Calculated properties

When a neutral Si vacancy (next to 6 Co, 1 Ni and 6 Si) in Co3NiSi4 (R3) (32-atom cell) is calculated with DFT-PBEsol, the average outward relaxation of the first-neighbor shell around the defect is -0.015 Å and the greatest distance moved by any host atom is 0.120 Å.